Computed values

With PBEsol with a finer k-mesh on r²SCAN+rVV10 geometries, we obtain for a shorted capacitor of wurtzite Al0.86Sc0.14N (0001) between N-ended NbN(111) electrodes (8 cation planes thick, ordered alloy with zigzag chains of the rarer cation, rock-salt NbN strained to fit the film, single domain) (remark: the same calculation in r2SCAN+rVV10 missed its lab check; an electrode reconstructed; an interface reacted; includes any change in the interface's bonding) a ΔφBn on switching P from pointing toward the electrode to pointing away from it of 0.55 eV.

With r2SCAN, we obtain for tin-doped HfO2, monoclinic P21/c polymorph, 6.25% cation-site doping (in-plane lattice fixed to the polar phase's (001) plane at -2% biaxial strain, most stable orientation of this phase, one Hf30Sn2O64 special quasirandom structure) (remark: not checked against measurements) a ΔE vs. polar Pca21 film of -48.9 meV per formula unit.

Calculations on the W_i defect in ZB gallium(III) arsenide (charge +1, spin 1/2, about C3v symmetry, nucleus: As with 4 Ga at 2.37 to 2.46 Å, 5.11 Å from the atom with the most spin) with HSE06 yield a CQ(⁷⁵As) of 45.1 MHz, an asymmetry parameter of the electric-field-gradient (EFG) tensor of 0.00, a net spin within the atom's Voronoi cell of 0.031 electrons, a spin-up minus spin-down s occupation in the atom's PAW sphere of 0.003 electrons and a p-orbital spin population in the atom's PAW sphere of 0.018 electrons.

Calculations on an O atom (bonded to 1 In, 1 Ga and 1 Zn; 3.60 Å from the defect) at interstitial H (charge +1; as a hydroxyl; nearest metals Zn at 2.6 Å, In at 2.6 Å, In at 2.7 Å, Zn at 2.9 Å and Ga at 3.2 Å) in a-InGaZnO4 (cooling rate 270 K/ps) with r2SCAN (remark: not checked against measurements; a learned potential made the glass; includes a lasting rearrangement of the glass; without the cell's charged background, about 0.2 eV higher per unit of positive charge; with the core hole its sign may differ) yield an initial-state O 1s core-level shift (CLS) from the mean O binding energy in the defect-free film of 0.19 eV and a ΔEB(O 1s, initial state) with respect to the same site in the defect-free cell of 0.14 eV.

With r²SCAN+rVV10, we obtain for I/Si(100), coverage 13.5 I nm⁻², adsorbed on the clean p(2×2) buckled-dimer reconstruction (1.18 nm² slab cell) (remark: a rebuilt layer, which a real surface needn't reach) a number of broken back bonds per cell of 9.

With TASK, we obtain for interstitial H near the a-ZrO2/a-Al2O3 interface (amorphous ZrO2 layer, 4.2 Å away from interface 2, bonded to 1 oxygen when the charge is +1 and to 2 zirconium when it is -2) (remark: one site in one model; shallow levels aren't counted) a stable charge state q at EF = EV (amorphous ZrO2) of 1 e and a stable charge state with the Fermi level at the conduction band minimum of a-ZrO2 of -2 e.

With r²SCAN+rVV10//rev-vdW-DF2, we obtain for the elementary step Al(CH3)I2* → Al(CH3)I* + I* on the Al/Cu-terminated η2-CuAl(001) surface, with cell axes ordered b < c < a (remark: the same calculation in rev-vdW-DF2 missed its lab check; the saddle has no imaginary mode on a rigid slab) a forward barrier Ea,fwd, referenced to the adsorbed reactant of 0.48 eV and an apparent activation energy relative to the gas-phase reactant of -1.90 eV.

Calculations on the ligand transfer F* + SiHCl(CH3)2 → Cl* + SiHF(CH3)2, which hands Cl to a top Ga atom (originally bonded to 3 N and 3 F) on GaN(0001), with three F for every four top Ga atoms (1.40 nm² cell) with r²SCAN+rVV10 (remark: not checked against measurements; the polar slab has an unscreened field) yield an E_ads before reaction (negative = bound) of -1.48 eV, an energy of reaction from the isolated reactants to the adsorbed products, without desorption of -1.94 eV and a ΔEr between separated reactants and separated products, surface in its lowest-lying structure found of -0.84 eV.

Calculations on a Si atom (in C3H9ClSbSeSi; bonded to 3 C and Se) of the adsorbed product of the step O-SbCl2* + Se(SiMe3)2 → O-SbCl(Se(SiMe3))* + SiMe3Cl (earlier: SbCl3 binds at O-H and loses Cl as HCl) on (101) surface of α-cristobalite SiO2 with a single-silanol density of 4.9 nm⁻² (areal coverage of 0.61 per square nanometer) with r²SCAN ΔSCF on r²SCAN+rVV10 geometries (remark: its lab check passed, but had no case like this; the product may have lower forms) yield a ΔBE_initial(Si 2p3/2) vs. substrate peak of -1.91 eV.

With r²SCAN+rVV10, we obtain for the reaction Si-O + CH3OH → Si-OCH3 + H-O of one molecule with one Si-O bond in borophosphosilicate glass (Si28B6P4O75, B:P:Si = 3:2:14) (local geometry of one 1.63 Å bond selected for an energetically low transition state: target Si linked to 4 O, outgoing O to 1 P and 1 Si at 151° relative to the reacting bond) (remark: this method missed its lab check on reaction energies; the glass is a bond-switching model) a reaction free energy ΔG (T = 25 °C, p = 1 bar for each gas) of -0.01 eV, a reaction free energy ΔG (T = 400 °C, p = 1 bar for each gas) of 0.67 eV and a reaction free energy ΔG (T = 900 °C, p = 1 bar for each gas) of 1.52 eV.

Calculations on one impact of a neutral 25 eV Ar atom on aminated m-HfO2(001) bearing 3.8 μ-NH2 and 3.8 μ-OH per nm² (normal impact, aimed 0.1 Å from the top Hf atom, perpendicular distances of the path 1.90 Å to H 1.2 Å above the top and 1.82 Å to N 0.4 Å above the top, slab temperature 0 K, depth zero at the host's highest atom, positive into the slab, negative above) with r²SCAN molecular dynamics (remark: one trajectory, not a mean) yield a potential energy change ΔV at 37.6 fs along the trajectory of 8.53 eV, a potential energy change ΔV at 46.6 fs along the trajectory of 3.98 eV, a potential energy change ΔV at 55.6 fs along the trajectory of 5.37 eV, a potential energy change ΔV at 64.6 fs along the trajectory of 6.70 eV, a potential energy change ΔV at 73.6 fs along the trajectory of 7.76 eV and a potential energy change ΔV at 82 fs along the trajectory of 8.05 eV.

Calculations on SiMe2Cl2 adsorbed on bare monoclinic ZrO2(-111) (coverage 0.75 per nm², reacted: split into SiC2H6Cl (on O and Zr) and Cl (on Zr), 1 Si-Cl bond opened) with RPBE-D3//r²SCAN+rVV10 (remark: not checked against measurements; other products may be lower) yield a reactive adsorption energy from the gas (negative if exothermic) of -2.11 eV.